Computed values

TiAl3-type InPd₃ (I4/mmm), cobalt at the palladium position (CoPd) (site 1 of 2), substituted fraction x = 1/24; GGA-PBEsol; substitution energy E_sub 1.03 eV
monoclinic NbO₅Ta (Cm); MACE-MPA-0 (machine-learned potential); atomic volume 19.2 Å^3/atom
Y3Cu2Zn4, (001) film, about 8 Å thick (on the ordered crystal's own axes), with La for the outermost Y; HSE12s; vacuum work function 3.24 eV
(11-20) trigonal Br₆CsPbTl surface (P312), 7.5-Å-thick slab; HSEsol+SOC; theoretical bandgap energy 2.78 eV
Nb₈TaTi₂, (001)-oriented slab, ≈12-Å-thick layer with the outermost Nb substituted by Sc, indices in the ordered crystal's lattice basis; HSE06 hybrid DFT; theoretical bandgap energy 0.00 eV
Pt₂Sc₃, (10-10)-oriented slab, thickness of about 12 Å, with substitution of the outermost Pt by Ni; HSE06 hybrid DFT; theoretical bandgap energy 0.00 eV
monoclinic AuSn₂ (C2/c), bismuth at the tin position (BiSn), substituted fraction x = 1/16; r2SCAN+D3(BJ)-ATM; density of states N(E) averaged over approximately EF ± 0.4 eV 0.411 states/eV per atom
Ta2S3, (110) film, about 11 Å thick, with Mo for the outermost Ta; GGA-PBEsol; total magnetic moment per atom 0.04 μB per atom